tetragonal WPtAu (space group P4/nmm, no. 129) by HSE06 => calculated band gap Eg 0.00 eV
Nb2O5 (space group Ama2) by HSE03 => calculated band gap Eg 4.16 eV [measured: Nb2O5 (phase not stated): band gap = 3.4 eV (n-type)]
trigonal ScAlWO6 (space group P-31c, no. 163) by LDA => calculated band gap Eg 2.38 eV
MgCdSe2 (space group P-4m2), -3.6% biaxial strain in the (001) plane by TM => calculated band gap Eg 1.72 eV
tetragonal ScAgSe2 (space group P-42_1m, no. 113) by DD-r2SCANH => calculated band gap Eg 1.26 eV
rhombohedral AlBP2 (space group R3m, no. 160), under 6 GPa pressure by r2SCAN-L => calculated band gap Eg 0.67 eV
trigonal ZrTiSnS6 (space group P3m1, no. 156) by HSE06+D3(BJ) => calculated band gap Eg 1.05 eV
cubic Ge3P4 (space group P-43m, no. 215) by HSE06 => calculated band gap Eg 0.77 eV
chalcostibite CuSbS2 (space group Pnma), -0.5% uniaxial strain along [001] by TASK => calculated band gap Eg 1.26 eV [measured: unstrained CuSbS2 (Pnma): band gap = 1.5 eV]
rhombohedral Pb5Sn3 (space group R3m, no. 160) by HSE06 => calculated band gap Eg 0.00 eV
GaBNAs (space group Amm2), on the lattice of AlBNAs by HSE06+D3(BJ) => calculated band gap Eg 2.30 eV
tetragonal NbVAu2 (space group P4/mmm, no. 123), (110) plane strained biaxially by +1.5%, remaining dimensions unchanged by HSE06 => calculated band gap Eg 0.00 eV
BaCaS4 (space group P2/c) by HSE06 => calculated band gap Eg 2.82 eV
rhombohedral InGa2AlO6 (space group R-3, no. 148), +0.75% isotropic strain within the (0001) plane by HSE06 => calculated band gap Eg 4.26 eV
monoclinic Ba2SrAl2AsP3 (space group Cm, no. 8) by r2SCAN => calculated band gap Eg 0.55 eV
orthorhombic TaRh2 (space group Cmcm, no. 63) by LDA => calculated band gap Eg 0.00 eV